First-principles data

A neutral In vacancy (site 1 of 2) in CaIn6Sn [P4/mmm] (32-atom cell) was studied in r2SCAN, where its average displacement of first-nearest-neighbor atoms away from the defect site equals -0.047 angstrom and its maximum displacement of a host atom from its unrelaxed position equals 0.369 angstrom.
A neutral O monovacancy (V_{O}) (next to 1 Hf and 2 Ti) in HfTi2SiO8 [Cmm2] (48-atom host supercell) was studied in HSE06, where its average displacement of first-nearest-neighbor atoms away from the defect site equals 0.303 angstrom and its maximum displacement of a host atom from its unrelaxed position equals 0.421 angstrom.
Neutral Si on the Au site (Si_{Au}) in AuCuSi2 [P2/m] (32-atom host supercell) was studied in PBEsol (remark: doubtful: the result may have an error that comes from the set-up or the analysis), where its average displacement of first-nearest-neighbor atoms away from the defect site equals -0.018 angstrom.
Within r2SCAN, a neutral Ba monovacancy (V_{Ba}) in ordered Ba0.5Sr0.5 [P63/mmc] (36-atom host supercell) is found to have an average displacement of first-nearest-neighbor atoms away from the defect site of -0.039 angstrom and a maximum displacement of a host atom from its unrelaxed position of 0.064 angstrom.
Within r2SCAN, a neutral O monovacancy (v_{O}) (next to 2 Ta and 1 V) in VTaO4 [I41md] (36-atom host supercell) is found to have an average displacement of first-nearest-neighbor atoms away from the defect site of 0.097 angstrom and a maximum displacement of a host atom from its unrelaxed position of 0.220 angstrom.
Within r2SCAN, a neutral Cu monovacancy (V_{Cu}) (site 1 of 2) in PtCu6Zn [P4/mmm] (32-atom host supercell) is found to have an average displacement of first-nearest-neighbor atoms away from the defect site of -0.025 angstrom and a maximum displacement of a host atom from its unrelaxed position of 0.061 angstrom.
A neutral F monovacancy (V_{F}) in SrZnSbF [P4/nmm] (32-atom host supercell) was studied in r2SCAN, where its average displacement of first-nearest-neighbor atoms away from the defect site equals 0.088 angstrom and its maximum displacement of a host atom from its unrelaxed position equals 0.088 angstrom.
A neutral Li vacancy (site 2 of 3) in Li5Tl2 [R-3m] (28-atom cell) was studied in r2SCAN, where its average displacement of first-nearest-neighbor atoms away from the defect site equals -0.051 angstrom and its maximum displacement of a host atom from its unrelaxed position equals 0.242 angstrom.
A neutral Mg monovacancy (V_{Mg}) (site 2 of 2) in Mg2CdTeO6 [R3] (40-atom host supercell) was studied in r2SCAN, where its average displacement of first-nearest-neighbor atoms away from the defect site equals 0.147 angstrom and its maximum displacement of a host atom from its unrelaxed position equals 0.189 angstrom.
A neutral Si-on-Ti antisite in HfTiSi2O8 [Immm] (48-atom cell) was studied in r2SCAN, where its average displacement of first-nearest-neighbor atoms away from the defect site equals -0.117 angstrom and its maximum displacement of a host atom from its unrelaxed position equals 0.119 angstrom.
Within r2SCAN, a neutral Sc monovacancy (V_{Sc}) in ScHfZr6 [Amm2] (32-atom host supercell) is found to have an average displacement of first-nearest-neighbor atoms away from the defect site of -0.020 angstrom and a maximum displacement of a host atom from its unrelaxed position of 0.052 angstrom.
Neutral Sc on the Rh site (Sc_{Rh}) (site 1 of 3) in La2ScRh4P3 [P-4m2] (30-atom host supercell) was studied in r2SCAN, where its average displacement of first-nearest-neighbor atoms away from the defect site equals 0.101 angstrom and its maximum displacement of a host atom from its unrelaxed position equals 0.120 angstrom.
Within PBEsol, neutral As on the Al site (As_{Al}) (site 2 of 2) in ordered In0.75Al0.25As [Pm] (32-atom host supercell) is found to have an average displacement of first-nearest-neighbor atoms away from the defect site of 0.082 angstrom and a maximum displacement of a host atom from its unrelaxed position of 0.135 angstrom.
A neutral O vacancy (site 2 of 2) in Mg2PtGaO6 [R3] (40-atom cell) was studied in r2SCAN, where its average displacement of first-nearest-neighbor atoms away from the defect site equals 0.148 angstrom and its maximum displacement of a host atom from its unrelaxed position equals 0.208 angstrom.
Neutral Ir on the Al site (Ir_{Al}) in Mg2IrAl3 [P63/mmc] (36-atom host supercell) was studied in r2SCAN, where its average displacement of first-nearest-neighbor atoms away from the defect site equals -0.019 angstrom and its maximum displacement of a host atom from its unrelaxed position equals 0.161 angstrom.
Within r2SCAN, a neutral W-on-Ru antisite (site 2 of 8) in W3MoRu12 [Pmm2] (32-atom cell) is found to have an average displacement of first-nearest-neighbor atoms away from the defect site of 0.023 angstrom and a maximum displacement of a host atom from its unrelaxed position of 0.116 angstrom.
A neutral Mn vacancy in Mn2FeInN [P4/mmm] (30-atom cell) was studied in r2SCAN, where its average displacement of first-nearest-neighbor atoms away from the defect site equals 0.064 angstrom and its maximum displacement of a host atom from its unrelaxed position equals 0.115 angstrom.
Neutral Au on the Ni site (Au_{Ni}) (next to 1 Au, 7 In and 3 Ni) in PdNiAuIn2 [P3m1] (30-atom host supercell) was studied in r2SCAN, where its average displacement of first-nearest-neighbor atoms away from the defect site equals 0.072 angstrom and its maximum displacement of a host atom from its unrelaxed position equals 0.144 angstrom.
Within r2SCAN, a neutral Zr vacancy (next to 2 Ge and 2 P) in Zr4GeP2 [P21/m] (28-atom cell) is found to have an average displacement of first-nearest-neighbor atoms away from the defect site of -0.121 angstrom and a maximum displacement of a host atom from its unrelaxed position of 0.172 angstrom.
Neutral Ga on the P site (Ga_{P}) (site 2 of 5) in Ga5AlP5Sb [Pmm2] (24-atom host supercell) was studied in r2SCAN, where its average displacement of first-nearest-neighbor atoms away from the defect site equals 0.066 angstrom and its maximum displacement of a host atom from its unrelaxed position equals 0.072 angstrom.
Within r2SCAN+D3(BJ), neutral S on the Se site (S_{Se}) in Sb4SSeTe4 [R3m] (40-atom host supercell) is found to have an average displacement of first-nearest-neighbor atoms away from the defect site of -0.071 angstrom and a maximum displacement of a host atom from its unrelaxed position of 0.165 angstrom.
Within r2SCAN, neutral Po on the Zn site (Po_{Zn}) in zinc blende ZnPo (32-atom host supercell) is found to have an average displacement of first-nearest-neighbor atoms away from the defect site of 0.411 angstrom and a maximum displacement of a host atom from its unrelaxed position of 0.411 angstrom.
A neutral S monovacancy (v_{S}) (site 6 of 7) in Mo2V2S7Se [P3m1] (36-atom host supercell) was studied in r2SCAN+D3(BJ), where its average displacement of first-nearest-neighbor atoms away from the defect site equals -0.008 angstrom and its maximum displacement of a host atom from its unrelaxed position equals 0.094 angstrom.
A neutral Pd monovacancy (v_{Pd}) (site 1 of 5) in Y3VPd12 [P4/mmm] (32-atom host supercell) was studied in r2SCAN, where its average displacement of first-nearest-neighbor atoms away from the defect site equals -0.011 angstrom and its maximum displacement of a host atom from its unrelaxed position equals 0.030 angstrom.
A neutral Ba vacancy in BaYAgS2Se [Cmcm] (36-atom cell) was studied in r2SCAN, where its average displacement of first-nearest-neighbor atoms away from the defect site equals 0.053 angstrom and its maximum displacement of a host atom from its unrelaxed position equals 0.153 angstrom.
Within r2SCAN, a neutral Mn monovacancy (V_{Mn}) (next to 4 Br and 2 S) in MnBiS2Br [C2/m] (30-atom host supercell) (remark: not the ground state) is found to have an average displacement of first-nearest-neighbor atoms away from the defect site of 0.069 angstrom and a maximum displacement of a host atom from its unrelaxed position of 0.174 angstrom.
A neutral Pt monovacancy (V_{Pt}) (next to 8 Pt, 2 Ti and 2 Y) in YTiPt6 [P4/mmm] (32-atom host supercell) was studied in r2SCAN, where its average displacement of first-nearest-neighbor atoms away from the defect site equals -0.042 angstrom and its maximum displacement of a host atom from its unrelaxed position equals 0.117 angstrom.
A neutral Ge-on-Ru antisite in LaNiRuGe2 [I-4m2] (25-atom cell) was studied in r2SCAN, where its average displacement of first-nearest-neighbor atoms away from the defect site equals 0.100 angstrom and its maximum displacement of a host atom from its unrelaxed position equals 0.100 angstrom.
Neutral Ga on the P site (Ga_{P}) (site 1 of 3) in InGa6P3Sb4 [Cm] (42-atom host supercell) was studied in r2SCAN, where its average displacement of first-nearest-neighbor atoms away from the defect site equals 0.014 angstrom and its maximum displacement of a host atom from its unrelaxed position equals 0.097 angstrom.
Within r2SCAN, a neutral Sr monovacancy (V_{Sr}) (8-fold site) in Sr3IrO6 [P21/c] (40-atom host supercell) (remark: not the ground state) is found to have an average displacement of first-nearest-neighbor atoms away from the defect site of 0.282 angstrom and a maximum displacement of a host atom from its unrelaxed position of 0.923 angstrom.
A neutral In monovacancy (V_{In}) in ScZr2InN [P4/mmm] (30-atom host supercell) was studied in r2SCAN, where its average displacement of first-nearest-neighbor atoms away from the defect site equals 0.004 angstrom and its maximum displacement of a host atom from its unrelaxed position equals 0.191 angstrom.
Within r2SCAN, neutral Ta on the Ru site (Ta_{Ru}) in Ta2RuFe3 [P63/mmc] (36-atom host supercell) is found to have an average displacement of first-nearest-neighbor atoms away from the defect site of 0.028 angstrom and a maximum displacement of a host atom from its unrelaxed position of 0.042 angstrom.